Simulation summary

Task: estimate the DFT-PBE result for TiSiO4 (space group F-43m) (+1.5% biaxial strain in the (001) plane).
Answer: density 1.837 g/cc, mean distance to the closest neighbouring atom 1.666 Å, minimum distance from Ti to its nearest neighbors 1.815 Å, longest Ti–neighbour distance in the first coordination sphere 1.815 Å and (001) out-of-plane strain -2.259 %

Q: What does LAK give for Na2MgSe2 (space group Ibam) (+2.4% uniaxial strain along [001])?
A: The electron band mass is 0.26 m_e.

Q: What does DFT-r2SCAN give for Cd3Hg2S3Se2 (space group R3m) (-1.5% biaxial strain in (0001), no Poisson relaxation) (remark: without LO-TO splitting)?
A: The highest Γ-point phonon frequency is 296 cm⁻¹.

Task: estimate the WC result for TiCoGa5 (space group P4/mmm).
Answer: density of states within about 0.2 eV of the Fermi energy 0.428 states/eV per atom

Q: What does PET-OMat-S (machine-learned potential) give for PtVCSn (space group P3m1) (pressurized to 12 GPa)?
A: The volume per atom is 16 Å³ per atom.

Task: estimate the rVV10 result for GeBiSb3Se7 (space group P3m1).
Answer: E_f -0.3 eV atom⁻¹

Task: estimate the PET-OMAD-S+D3(BJ) (machine-learned potential) result for Mg2ZnCl6 (space group C2/m) (remark: without LO-TO splitting).
Answer: highest Γ-point phonon frequency 368 cm⁻¹

Q: What does DFT-PBEsol give for Sc3GaC (space group Pm-3m) (with the lattice vectors of Sc3SnC)?
A: The G_Hill is 85.12 GPa, the Hill-averaged Young's modulus is 197.0 GPa, the single-crystal elastic constant C11 is 224.6 GPa, the single-crystal elastic constant C12 is 31.37 GPa, the single-crystal elastic constant C44 is 78.22 GPa and the VRH Poisson's ratio is 0.157.

Task: estimate the PW91 result for WMo (space group Cmmm) (+1.5% biaxial strain in the (010) plane, other dimensions held).
Answer: density of states within about 0.2 eV of the Fermi energy 0.562 states/eV per atom, average band velocity magnitude at EF 7.377 10⁵ m/s and average in-plane stress (tensile positive) 8.892 GPa

Q: What does vdW-DF give for Li2BiAsF12 (space group P-1) (uniaxially strained by +1% along [001], zero transverse strain)?
A: The electron band mass is 2.04 m_e.

Q: What does DFT-PBE give for PtFe2 (space group P-3m1)?
A: The magnetic moment is 2.0 μB per atom.

Task: estimate the DFT-HSE06 result for SbTe (space group P6_3/mmc) (relaxed from the NiAs structure type).
Answer: computed energy gap 0.0 eV